Computed values

unsupported 2-cation-layer Hf0.5Zr0.5O2 (001) slab cleaved from the antipolar Pbca phase, indices in the a, b, c = 10.0, 5.2, 5.1 Å setting, Hf/Zr alternating plane by plane, adsorbate-free
functional: HSE06 on r2SCAN+rVV10 geometries
remark: not checked against measurements; the film left that phase as it relaxed, and what it became depends on the search
surface excess energy per unit area relative to the parent crystal, averaged over both sides: 1.077 J/m^2
ΔE vs. bulk monoclinic (P21/c): 938.0 meV per cation
magnitude of the vacuum-level offset between the two faces: 0.00 eV

polar o-phase (Pca21) ZrO2 (001) film with 2 layers of metal ions and vacuum on both sides, polar axis: c, supercell: 1x2, area: 53 Å², O²⁻ moved from − face to + face: 1 per supercell, face signs: as-cut polarization
functional: r2SCAN+rVV10
remark: not checked against measurements; the film left that phase as it relaxed, and what it became depends on the search
surface excess energy per unit area relative to the parent crystal, averaged over both sides: 1.391 J/m^2
ΔE vs. bulk monoclinic (P21/c): 1193.6 meV per cation
vacuum level difference between the polar faces (positive minus negative): 0.00 eV

a free-standing (001) film of 6 cation layers cut from polar orthorhombic (Pca21) HfO2, polar axis c, with 2 H2O taken up on each face per 26 Å² cell, faces named by its polarization as cut
functional: HSE06 on r2SCAN+rVV10 geometries
remark: not checked against measurements; the film left that phase as it relaxed, and what it became depends on the search
surface excess energy per unit area relative to the parent crystal and gaseous H2O at 0 K, averaged over both sides: -0.150 J/m^2
energy measured from the monoclinic (P21/c) bulk and a reservoir of free H2O at 0 K: 31.6 meV per cation

isolated AlN(0001) slab of 6 cation planes built from the P6_3mc wurtzite phase, adsorption of OH⁻ at the positive polar face and H⁺ at the opposite face, each at an areal density of 1 per 33 Å², 2×2 cell
functional: r2SCAN+rVV10
remark: not checked against measurements; unsure, as the film's gap is nearly or fully closed in r2SCAN+rVV10; includes the effect of the field from its faces' net charge; it may have no barrier to the lower form; only metastable
surface excess energy per unit area relative to the parent crystal and gaseous H2O at 0 K, averaged over both sides: 2.471 J/m^2
relative energy (bulk P63mc wurtzite plus free H2O at 0 K set to zero): 428.4 meV per cation
ΔE above the lowest-energy configuration found for the same film: 102 meV per cation